DFT results

Task: estimate the PBEsol+D3 result for MgZnAs2O7 (space group C2, monoclinic) (C2 order with 33% unlike pairs) (remark: doubtful: it includes the strain energy of another functional's geometry).
Answer: relative energy taking the C2 atomic ordering with 100% unlike-species pairs as zero -3.641 meV per atom

Task: estimate the r2SCAN+D3(BJ) result for TeSe (space group P1, triclinic) (P1 order with 33% unlike pairs) (remark: doubtful: it includes the strain energy of another functional's geometry).
Answer: relative energy taking the C2 atomic ordering with 100% unlike-species pairs as zero 37.58 meV per atom

Task: estimate the GGA-PBE result for YScSi2O7 (space group C2/m, monoclinic) (C2 order with 67% unlike pairs).
Answer: relative energy taking the C2 atomic ordering with 100% unlike-species pairs as zero 0.640 meV per atom

Q: What does SevenNet-0 (machine-learned potential) give for LuScSi2O7 (space group C2/c, monoclinic) (C2 order with 33% unlike pairs) (remark: doubtful: a label or description may not fit the structure that was computed)?
A: The relative energy taking the C2 atomic ordering with 100% unlike-species pairs as zero is 5.366 meV per atom.

Task: estimate the PBEsol+D3 result for SeS (space group P1) (P1 order with 33% unlike pairs).
Answer: relative energy taking the C2 atomic ordering with 100% unlike-species pairs as zero -30.75 meV per atom

Q: What does r²SCAN give for LaScHf2O7 (space group C2/c, monoclinic) (C2 order with 33% unlike pairs) (remark: doubtful: it includes the strain energy of another functional's geometry)?
A: The relative energy taking the C2 atomic ordering with 100% unlike-species pairs as zero is 41.13 meV per atom.